HSE06 gives an Al atom (bonded to 5 O at 1.78 to 1.95 Å; 1.9 Å into the amorphous Al2O3 from the interface) in a stack of amorphous Al2O3 on amorphous InGaZnO4 (remark: one small model of the interface) an intrinsic-atomic-orbital (IAO) charge of Al (ground state) of 1.31 e.
ωB97X-D3(BJ) predicts that gaseous Ru(allyl)(CO)2 (name: (allyl)dicarbonylruthenium) has a Hirshfeld charge on the Ru atom of 0.28 e, a Hirshfeld charge on the allyl ligand of -0.11 e, a Hirshfeld charge on each carbonyl ligand of -0.09 e, a Hirshfeld spin population on the Ru atom of 0.98, a Hirshfeld spin population on the allyl ligand of 0.02 and a Hirshfeld spin population on each carbonyl ligand of 0.00.
r2SCAN gives gadolinium-doped ZrO2 in the polar Pca2_1 phase, Gd on 6.25% of cation sites with compensating V_O on 1.56% of O sites ((001) film at -3% biaxial strain, one quasi-random Zr30Gd2O63 cell, single domain, axis 1 the long one and 3 along the polarization as counted from fluorite) (remark: not checked against measurements) an elastic constant C44 of 69 GPa, an elastic constant C55 of 82 GPa and an elastic constant C66 of 127 GPa.
rev-vdW-DF2//r²SCAN+rVV10 gives BH3 on clean Si(100)-p(2×2) with buckled dimers (coverage 0.85 per nm², intact) (remark: the same calculation in r2SCAN+rVV10 missed its lab check; partly dissociated, with a bond stretched by over 18%; counts from the monomer, though the vapour can be largely dimers) an adsorption energy (negative if bound) of -1.96 eV.
r²SCAN ΔSCF gives a Zn atom (with a share of the trapped electrons; neighbours O at 1.91 and 2.03 Å; nearest metal Ga at 2.50 Å; 1.75 Å from the defect) at an O vacancy (charge 0; the missing O was bonded to 1 Ga and 3 Zn; nearest metals Zn at 1.7 Å, Ga at 1.8 Å, Zn at 2.2 Å, Zn at 3.3 Å and Zn at 3.5 Å) in a-InGaZnO4 (low density, 5.53 g/cc) (remark: not checked against measurements; a learned potential made the glass) a core-level Zn 2p binding-energy shift (relative to its element's mean in the defect-free film) of 0.11 eV.
rev-vdW-DF2//r²SCAN+rVV10 gives the reaction O-H* + Ru(acac)2(CO)2 → O-Ru(acac)(CO)2* + Hacac (Ru(acac)2(CO)2 = bis(acetylacetonato)dicarbonylruthenium) on OH-covered Cu2O(100) (5.6 bridging OH per nm²), a model for native Cu oxide (1.43 nm² cell) (remark: not checked against measurements) a reaction energy (from the separated reactants to the adsorbed products) of -0.53 eV, a reaction energy (from the separated reactants to the separated products) of 0.66 eV and a desorption energy of the gaseous product of 1.19 eV.
r²SCAN+rVV10 gives the reaction Mo(NtBu)2(NMe2)2 → Mo(NtBu)2(NMe2)* + NMe2* (Mo(NtBu)2(NMe2)2 = bis(tert-butylimido)bis(dimethylamido)molybdenum) at a full inhibitor layer of ethanol (bound by EtOH → C2H5O* + ½ H2; 5.9 per nm²) on bare molybdenum(110) (1.54 nm² cell) (remark: an unconfirmed saddle; its electronic state is in doubt; the inhibitors move aside, over an unknown barrier) a reacting Mo-N distance at the transition state (shorter of two) of 2.15 Å and a reacting Mo-N distance at the transition state (longer of two) of 2.89 Å.
transition-state theory on r²SCAN+rVV10 gives the etch step (*N)2SiF2 + H(g) → (*N)SiF2• + *NH (H• breaking the Si-N back bond, from the N side; once the site has reacted with 1 HF; the site also has a dative bond to *NH2) on β-Si3N4(0001) with a NH2 coverage of 6.0 nm⁻² and a NH coverage of 6.0 nm⁻² (1.50 nm² cell) (remark: this method missed its lab check on barriers; semilocal DFT tends to lower or remove radicals' barriers) a log10 of the rate of crossing the barrier in s⁻¹ (from the gas at 1 Torr, per free site, 25 °C) of -3.2, a log10 of the rate of crossing the barrier in s⁻¹ (from the gas at 1 Torr, per free site, 250 °C) of 0.2 and a log10 of the rate of crossing the barrier in s⁻¹ (from the gas at 1 Torr, per free site, 600 °C) of 2.0.